Simulation summary

SrCu8Zn4 [I4/mmm] was studied in DFT (r2SCAN), where its bulk modulus K equals 93 GPa.

α-Ni2ThP2 was studied in DFT (r2SCAN), where its bulk modulus K equals 152 GPa.

Within DFT (r2SCAN), Zr2MgSc8 [C2/m] is found to have a bulk modulus K of 57 GPa.

GeV4Te4S4 [F-43m] was studied in DFT (r2SCAN), where its bulk modulus K equals 40 GPa.

AlMn3Y2 [R-3m] was studied in DFT (r2SCAN), where its bulk modulus K equals 64 GPa.

Within DFT (r2SCAN), Al5Fe5Y2 [Pmmm] is found to have a bulk modulus K of 102 GPa.

Sc7Au2Te2 [Imm2] was studied in DFT (r2SCAN), where its bulk modulus K equals 79 GPa.

HgSr [Pm-3m] was studied in DFT (r2SCAN), where its bulk modulus K equals 33 GPa.

Zn3CaF8 [Cm] was studied in DFT (r2SCAN), where its bulk modulus K equals 80 GPa.

MgCaTe2 [R-3m] was studied in r2SCAN+rVV10, where its bulk modulus K equals 46 GPa.

Within DFT (r2SCAN), Ni2Co [C2/c] is found to have a bulk modulus K of 220 GPa.

Within DFT (r2SCAN), Al2Pt2PdFeTi2 [P-4m2] is found to have a bulk modulus K of 186 GPa.

Within r2SCAN+U, MgMn4Ta4Nb4O24 [P1] is found to have a bulk modulus K of 141 GPa.

C13H14N2O3S [P-1] was studied in r2SCAN+rVV10, where its bulk modulus K equals 14 GPa.

ScCu12 [I4/mmm] was studied in DFT (r2SCAN), where its bulk modulus K equals 145 GPa.

Within DFT (r2SCAN), Ga2ZnPtCa [Imm2] is found to have a bulk modulus K of 81 GPa.